DFT results

crystal, space group, system, theory, remark, result
hafnium(III) nitride (HfN), #225, "interstitial He (He_i), helium pressure of 1 bar, provided no compound is formed", RPBE on rescaled r2SCAN geometries, not checked against measurements, log₁₀ solubility of He (He/host atomic ratio) at 100 °C -68.1; log₁₀ solubility of He (He/host atomic ratio) at 400 °C -40.7; log₁₀ solubility of He (He/host atomic ratio) at 800 °C -28.0
monoclinic HfO2(001) on amorphous SiO2, -, O atom (bonded to 2 Si at 1.60 to 1.61 Å with an angle of 138°; 5.3 Å from the defect's centre; 4.5 Å into the amorphous SiO2 from the interface) at an O vacancy (charge 0; 2.0 Å into the amorphous SiO2 from the interface) in a stack, HSE06 ΔSCF, atoms' shifts narrowly missed their lab check; one small model of the interface; includes this model's interface dipole, "E_B(O 1s) − mean E_B(O 1s, interior of defect-free monoclinic HfO2) 1.36 eV"
4H-carborundum, -, "C–Sc defect pair (C_i–Sc_Si), Si_k site, net magnetic moment 0 μB when the charge is +1 and 1 μB when it is 0", DD-r2SCAN, -, mass-weighted structural difference ΔQ = (Σ m_i ΔR_i²)^½ between charge states +1 and 0 1.84 amu^½ Å; largest single-atom relaxation between charge states +1 and 0 0.22 Å
amorphous In-Zn-O with In:Zn = 1:3, -, "22 non-hydroxyl O atoms (those within 4 Å of the defect) at an O vacancy holding two H (charge +2; as one H on metal and a hydroxyl; the missing O was bonded to 3 In and 1 Zn; nearest metals Zn at 1.7 Å, In at 2.0 Å, In at 2.6 Å, In at 3.0 Å and In at 3.6 Å)", r2SCAN, "not checked against measurements; a learned potential made the glass; without the cell's charged background, about 0.2 eV higher per unit of positive charge", mean initial-state O 1s core-level shift (CLS) in binding energy vs. the same atoms without the defect 0.06 eV
amorphous In-Zn oxide (In:Zn = 1:5), -, "Zn atom (bonded to 4 O; to 5 O without the defect; 2.37 Å from the defect) at an O vacancy (charge +2; the missing O was bonded to 1 In and 3 Zn; nearest metals Zn at 2.4 Å, Zn at 2.5 Å, Zn at 2.7 Å, Zn at 3.1 Å and In at 3.1 Å)", HSE06 on r2SCAN geometries, such values missed their lab check; a learned potential made the glass; includes a lasting rearrangement of the glass, ⁶⁷Zn quadrupole coupling constant (C_Q) 20.9 MHz
"β-Si3N4(0001) (NH2: 6.0/nm², NH: 6.0/nm²)", -, "reaction N-Zr(NEtMe)3* + NH3 + NH3 → N-Zr(NH2)(NEtMe)2* + HNEtMe + NH3 (co-reactant's ligand exchange; following N-H* + Zr(NEtMe)4 → N-Zr(NEtMe)3* + HNEtMe; the grafted Zr is bonded to one NH and one NH2 of the surface), simulation cell of area 1.50 nm²", transition-state theory on r2SCAN+rVV10, this method missed its lab check on barriers; a higher saddle may lie on the way, log10(k/s⁻¹) from the adsorbed state at 100 °C -3.1; log10(k/s⁻¹) from the adsorbed state at 200 °C 0.0; log10(k/s⁻¹) from the adsorbed state at 300 °C 2.0; log10(k/s⁻¹) from the adsorbed state at 400 °C 3.4
cleavage of Si3H8* into SiH3SiH2SiH2* and H* on CoSi(100) with Co/Si termination and 1.9 preadsorbed Cp per nm², -, A = 1.56 nm², harmonic transition-state theory on RPBE//rev-vdW-DF2, -, "log10 of the reactive sticking coefficient at 300 °C, neglecting site blocking by the layer 0.0"
molybdenum monocarbide (MoC), #187, "Hf diffusing by the vacancy mechanism, substitutional on the Mo site, paired with V_Mo", r2SCAN, not checked against measurements; activation energies built on it missed their lab check, "migration energy in the (001) plane 3.02 eV; upper bound on the migration barrier for three-dimensional diffusion 3.17 eV; peak energy of the highest impurity–vacancy exchange step, measured from the most strongly bound impurity–vacancy pair 1.73 eV"
N at the Cu(111)/α-quartz SiO2(0001) coincidence interface with O-terminated SiO2, -, "solute coverage 1 atom per 0.66 nm², 4:1 coincidence cell, 0° rotation, SiO2 strained 2.8% and 2.8%", PBEsol, "not checked against measurements; an idealized interface, with no sites tried inside the SiO2", "segregation energy at the most stable site, relative to an interstitial site in bulk Cu (negative = favorable segregation) -0.70 eV"
O interstitial near the amorphous SiO2/monolayer MoS2 interface, -, "0.2 Å into the monolayer MoS2 from interface 1, bonded to 1 S at charge 0, bonded to 1 S at charge -2", HSE06+D3(BJ), one site in one model; a charge may be bound only by the small cell, "M_tot (spin) for charge state -1 1 μ_B; minimum bond length at the O atom (O–S bond), charge state -1 1.485 Å; atomic charge of O in the intrinsic atomic orbital basis, charge state -1 -0.87 e; largest Hirshfeld-projected spin on any one atom, an Mo atom, charge state -1 0.41 μ_B"
Cu(110) (clean surface), -, "ordered monolayer of the amine C6H7N (R-NH2 → RNH2*, R = phenyl), areal density 4.46 nm⁻², 2-molecule supercell", optB88-vdW on rev-vdW-DF2 geometries, not checked against measurements; a thicker slab binds a little more weakly, SAM formation energy per molecule vs the unfunctionalized surface and gas-phase precursor (negative if exothermic) -1.13 eV
hexagonal lanthanum sesquioxide, -, "H–Zr defect pair (H_i–Zr_La), charge +2, C1 symmetry, local vibrational mode: the 2nd highest of 3 found about its light atoms, a bend or wag of H across its bond to O", HSE06 at r2SCAN's lattice, the structure may be metastable in r2SCAN; further local modes may be missing, ω_harm 1125 cm-1
reaction Al(CH3)3* → Al(CH3)2* + CH3* on Al-terminated θ-CuAl2(001) precovered with 1.1 iPr-amd per nm², -, "1.83 nm² cell, iPr-amd: N,N'-diisopropylacetamidinate", RPBE//rev-vdW-DF2, the clean surface's cell may differ in width, "transition-state destabilization relative to the clean surface, both energies referenced to the gas (positive = less stable) 0.48 eV"
hydroxyl-terminated α-Al2O3(0001) at a bridging OH coverage of 15.3 nm⁻², -, "C atom (in C6H14O3V; bonded to 3 H and C; one of 4 alike) of the adsorbed product of the step O-H* + VO(OiPr)3 → O-VO(OiPr)2* + iPrOH, surface coverage 0.73 nm⁻²", PBEsol ΔSCF on r2SCAN+rVV10 geometries, not checked against measurements; the product may have lower forms, core-level C 1s binding-energy shift (relative to C bonded to 3 H and C in gaseous VO(OiPr)3) -0.63 eV
the gas-phase reaction WOCl4(AsH3) → WOCl4 + AsH3, -, -, a collision-limit estimate on ωB97M-V//PBE0-D3(BJ), not checked against measurements; at the collision or kT/h limit, upper-limit estimate of log10(k_∞ / s⁻¹) at T = 200 °C 13.0
"dried amorphous SiO2, with strained, exposed Si and 1.4 free OH per nm²", -, "reaction O-H* + SiH3(NiPr2) → O-SiH3* + HNiPr2 (first ligand exchange), simulation cell of area 1.45 nm²", r2SCAN+rVV10, "a more strongly bound state lies off this path; may bind too strongly, as part of the slab is held; one patch of a glass that a learned potential made; the gas binds more strongly elsewhere, from where a barrier would be higher", zero-point correction to the barrier height measured from the adsorbed reactants 0.03 eV; ZPE correction to the pre-reaction adsorption energy 0.01 eV